Crystal, Symmetry, Functional, Result, observed
LiURuO6, P-31c, r2SCAN+U, calculated min. direct gap 1.25 eV, -
KPb2Cl5, Cmmm, HSE, calculated min. direct gap 3.49 eV; calculated band gap including spin-orbit coupling 2.72 eV, "KPb2Cl5 (monoclinic, P21/c): band gap = 4.79 eV"
Co3Fe6Ge3O16, Cm, r2SCAN+U, calculated min. direct gap 0.84 eV, -
Ba2AcBiO6, Fm-3m, HSE, calculated min. direct gap 4.22 eV; density ρ 7.49 g cm⁻³; formation energy with respect to competing phases 52 meV/atom, -